crystal; space group; theory; result
V3Co2PN; P4/mmm, no. 123; r2SCAN; magnetic moment 0.53 μB/atom
Cs4Si4Te3Se7; Cc; r2SCAN+rVV10; bulk modulus 13 GPa